formula	functional	remark	result
melt-quenched amorphous Al-B-Ba-Si-O (cation ratio Al:B:Ba:Si = 51:22:16:11)	r2SCAN meta-GGA	a learned potential made the glass	total dielectric constant (electronic + ionic) 7.90
melt-quenched amorphous Sn-Zn-Si-Ga-O (cation ratio Sn:Zn:Si:Ga = 31:30:24:15)	r2SCAN meta-GGA	a learned potential made the glass	total dielectric constant (electronic + ionic) 10.6
melt-quenched amorphous In-Mg-Ga-W-O (cation ratio In:Mg:Ga:W = 56:21:16:7)	r2SCAN+rVV10	a learned potential made the glass	mass density 6.131 g/cm³; E 104 GPa; average cation CN 5.30; average bond distance 2.076 Å; energy of formation -2.05 eV atom⁻¹
melt-quenched amorphous In-Sn-Ge-W-O (cation ratio In:Sn:Ge:W = 38:35:15:12)	r2SCAN meta-GGA	a learned potential made the glass	total dielectric constant (electronic + ionic) 14.5
amorphous B50Si31P19 oxide	r2SCAN with HSE06's shift	a learned potential made the glass	computed Tauc bandgap Eg 7.64 eV; n(633 nm) 1.476
melt-quenched amorphous Si-Al-O (cation ratio Si:Al = 60:40)	r2SCAN+rVV10	a learned potential made the glass	mass density 2.418 g/cm³; E 77.6 GPa; average cation CN 4.08; average bond distance 1.687 Å; energy of formation -3.01 eV atom⁻¹
melt-quenched amorphous gallium-germanium-tellurium (22 at.% Ga, 5 at.% Ge and 73 at.% Te)	r2SCAN+rVV10	a learned potential made the glass	mass density 5.442 g/cm³; E 23.3 GPa; mean coordination number ⟨r⟩ 2.84; average bond distance 2.707 Å; energy of formation -0.124 eV atom⁻¹
melt-quenched amorphous arsenic-antimony-sulfur (9 at.% As, 59 at.% Sb and 32 at.% S)	r2SCAN with HSE06's shift	a learned potential made the glass; this method failed a lab check: Tauc gap, between like materials	computed Tauc bandgap Eg 0.553 eV
melt-quenched amorphous arsenic-tellurium-selenium-sulfur (45 at.% As, 35 at.% Te, 15 at.% Se and 5 at.% S)	r2SCAN meta-GGA	a learned potential made the glass	total dielectric constant (electronic + ionic) 18.0
amorphous Ge40Te39Se21	r2SCAN+rVV10	a learned potential made the glass	mass density 5.096 g/cm³; E 22.3 GPa; mean coordination number ⟨r⟩ 2.82; average bond distance 2.584 Å; energy of formation -0.0231 eV atom⁻¹
melt-quenched amorphous Hf-Zr-Sr-O (cation ratio Hf:Zr:Sr = 55:34:11)	r2SCAN with HSE06's shift	a learned potential made the glass	computed Tauc bandgap Eg 5.22 eV; n(633 nm) 2.096
melt-quenched amorphous germanium-silicon-antimony-selenium (37 at.% Ge, 28 at.% Si, 5 at.% Sb and 30 at.% Se)	r2SCAN+rVV10	a learned potential made the glass	mass density 4.259 g/cm³; E 51.1 GPa; mean coordination number ⟨r⟩ 3.33; average bond distance 2.430 Å; energy of formation -0.0152 eV atom⁻¹
amorphous B45Si32P23 oxide	r2SCAN+rVV10	a learned potential made the glass	mass density 2.194 g/cm³; E 43.8 GPa; average cation CN 3.65; average bond distance 1.504 Å; energy of formation -2.60 eV atom⁻¹
melt-quenched amorphous germanium-arsenic-tellurium (26 at.% Ge, 36 at.% As and 38 at.% Te)	r2SCAN with HSE06's shift	a learned potential made the glass	n(1550 nm) 4.144
amorphous Ga10Si10Te58Se22	r2SCAN with HSE06's shift	a learned potential made the glass	n(1550 nm) 3.633
melt-quenched amorphous Zr-Lu-Y-La-O (cation ratio Zr:Lu:Y:La = 60:20:11:9)	r2SCAN with HSE06's shift	a learned potential made the glass	computed Tauc bandgap Eg 5.16 eV; n(633 nm) 2.114
amorphous As35Ge31Se34	r2SCAN with HSE06's shift	a learned potential made the glass	n(1550 nm) 3.704
melt-quenched amorphous Si-B-Zr-O (cation ratio Si:B:Zr = 54:38:8)	r2SCAN meta-GGA	a learned potential made the glass	total dielectric constant (electronic + ionic) 4.44
melt-quenched amorphous In-Zn-Zr-Hf-O (cation ratio In:Zn:Zr:Hf = 32:30:23:15)	r2SCAN with HSE06's shift	a learned potential made the glass	n(633 nm) 2.101
amorphous Si89Ba11 oxide	r2SCAN with HSE06's shift	a learned potential made the glass	computed Tauc bandgap Eg 6.74 eV; n(633 nm) 1.508
melt-quenched amorphous Al-Zr-Hf-O (cation ratio Al:Zr:Hf = 48:35:17)	r2SCAN meta-GGA	a learned potential made the glass	total dielectric constant (electronic + ionic) 15.9
melt-quenched amorphous ITZO (In:Zn:Sn = 60:32:8)	r2SCAN meta-GGA	a learned potential made the glass	total dielectric constant (electronic + ionic) 14.6
melt-quenched amorphous germanium-arsenic-selenium (23 at.% Ge, 9 at.% As and 68 at.% Se)	r2SCAN with HSE06's shift	a learned potential made the glass	n(1550 nm) 2.531
melt-quenched amorphous SbSe₃	r2SCAN+rVV10	a learned potential made the glass	mean coordination number ⟨r⟩ 2.39; energy of formation -0.0689 eV atom⁻¹
amorphous Si31Zr24Al23B22 oxide	r2SCAN+rVV10	a learned potential made the glass	mass density 3.149 g/cm³; E 82.9 GPa; average cation CN 4.41; average bond distance 1.797 Å; energy of formation -3.06 eV atom⁻¹
melt-quenched amorphous Sn-Zn-Ga-O (cation ratio Sn:Zn:Ga = 41:39:20)	r2SCAN with HSE06's shift	a learned potential made the glass	n(633 nm) 2.032
melt-quenched amorphous Si-La-Mg-O (cation ratio Si:La:Mg = 57:37:6)	r2SCAN meta-GGA	a learned potential made the glass	total dielectric constant (electronic + ionic) 11.3
amorphous Hf39Al33La28 oxide	r2SCAN meta-GGA	a learned potential made the glass	total dielectric constant (electronic + ionic) 17.1
melt-quenched amorphous Si₃₄La₁.₈O₅₁.₄N₁₂.₈	r2SCAN meta-GGA	a learned potential made the glass	ΔEf -2.494 eV atom⁻¹
amorphous Ge36Si17Sb16Te31	r2SCAN with HSE06's shift	a learned potential made the glass; this method failed a lab check: Tauc gap, between like materials	computed Tauc bandgap Eg 0.556 eV
melt-quenched amorphous Si-Mg-Al-O (cation ratio Si:Mg:Al = 50:34:16)	r2SCAN+rVV10	a learned potential made the glass	mass density 2.707 g/cm³; E 96.9 GPa; average cation CN 4.33; average bond distance 1.806 Å; energy of formation -3.02 eV atom⁻¹
melt-quenched amorphous Zn-doped GeO₂ (11 cation % Zn)	r2SCAN meta-GGA	a learned potential made the glass	total dielectric constant (electronic + ionic) 6.50